Task: estimate the hybrid DFT (HSE06) result for Si on Ga's site next to a vacancy of Ga in zinc-blende GaAs in F-43m (charge 0, spin 1, about C1 symmetry, nucleus: As with 3 Ga at 2.45 to 2.46 Å, with the most spin) (remark: the ground state is unsure; the isotropic part lacks core polarization; in a test radical the isotropic part was over 25% off the all-electron value).
Answer: ⁷⁵As isotropic hfcc 145 MHz and ⁷⁵As anisotropic hyperfine constant b (A∥ = a + 2b) 90.7 MHz